Ir3Ge (Fm-3m) by DFT (LDA) -> V/N 14.2 A^3/atom
Fe7Pb7F34 (C2/m) by PBEsol+SOC (remark: not the ground state) -> magnetic moment 0.71 μB per atom
C₆H₈O₂ (C2/c), at 8 GPa by rVV10 (remark: without LO-TO splitting) -> maximum zone-center phonon frequency (no LO-TO splitting) 3203 cm⁻¹
MgIn2SiN4 (I-42m) by DFT (LDA) -> computed direct band gap 1.656 eV
KTlBr₂ (R3̄m), cell parameters taken from KTlI₂ by SevenNet-0 (machine-learned potential) -> compression modulus 4 GPa
Sr₂OsBiO₆ (R3̄), cell parameters taken from Ba₂OsBiO₆ by DFT (LDA) -> magnetic moment 0.29 μB per atom
MgNdNi2P2 (P-3m1) by SevenNet-l3i5 (machine-learned potential) (remark: without LO-TO splitting) -> maximum zone-center phonon frequency (no LO-TO splitting) 308 cm⁻¹
rock-salt ScSe (Fm3̄m), (111) biaxial strain, ε_∥ = -4.5%, ε_⊥ = 0 by rSCAN -> density of states within about 0.2 eV of the Fermi energy 0.522 states/eV per atom, Fermi velocity averaged over the Fermi surface 7.206 10⁵ m/s, energy relative to the unstrained structure 55.68 meV per atom, mean in-plane normal stress in the tension-positive convention -10.60 GPa
Pt3AgIn2 (P4/mmm) by DFT-PBEsol -> lowest optical phonon frequency at Γ (imaginary shown as negative) 49.84 cm⁻¹, refractive index n (λ = 193 nm) 1.809, optical constant k at λ = 193 nm 2.138
ZrMn₆AlIn₃Sn₂ (P6̄m2), AFM, alternating (101̄1) planes by DFT-PBEsol -> V/N 16.3 A^3/atom
CaLaSe₂ (P4/mmm), under biaxial strain of -0.75% in the (001) plane by PET-MAD-S 1.6 (machine-learned potential) -> energy relative to the unstrained structure 1.705 meV per atom, mean in-plane normal stress in the tension-positive convention -1.359 GPa
Cu4Zr2Te5S (Cm), +4.5% biaxial strain in the (001) plane, other dimensions held by DFT-HSE06 -> mean nearest-neighbour distance 2.565 Å, shortest bond length from S to its first coordination sphere 2.280 Å, distance from S to its farthest first-shell neighbor 3.095 Å